First-principles data

rhombohedral Si3Ge7 (R3m), (0001) biaxial strain, ε = -2% by r2SCAN+SOC → calculated E_g^dir 0.887 eV